Hf3Zr2C3N2 [P1] by r2SCAN+SOC => electronic DOS in a window of about ±0.4 eV centered on the Fermi energy 0.210 states/eV per atom
beta1-Cu3Al [Fm-3m], Pt substituting for Al, 1 in 8 by HSE => electronic DOS in a window of about ±0.4 eV centered on the Fermi energy 0.209 states/eV per atom
MgIr2 [P63/mmc], v_Ir^0 (12-fold site), simulation box of 36 atoms by vdW-DF => electronic DOS in a window of about ±0.4 eV centered on the Fermi energy 0.702 states/eV per atom
NbV3O8 [Pm] by GGA-PBEsol => electronic DOS in a window of about ±0.4 eV centered on the Fermi energy 0.344 states/eV per atom, spin polarization ratio near the Fermi energy 66.51 %, maximum site-projected spin moment 1.110 μB
Sc5CuZn4 [P4/mmm], neutral Sc vacancy (site 3 of 3), 40-atom cell by r2SCAN+rVV10 => electronic DOS in a window of about ±0.4 eV centered on the Fermi energy 0.709 states/eV per atom
MnPtPd2 [P4/mmm], v_Pt^0, simulation box of 32 atoms by r²SCAN => electronic DOS in a window of about ±0.4 eV centered on the Fermi energy 0.722 states/eV per atom, spin polarization ratio near the Fermi energy -7.84 %, total magnetization of the cell 38.34 μB, maximum site-projected spin moment 4.104 μB
VWIr2 [P4/mmm], He_i^0, simulation box of 32 atoms by r²SCAN => electronic DOS in a window of about ±0.4 eV centered on the Fermi energy 0.699 states/eV per atom
Cu3AsTe4 [Pmn21], Al_As, substituted fraction x = 1/4 by HSE => electronic DOS in a window of about ±0.4 eV centered on the Fermi energy 0.253 states/eV per atom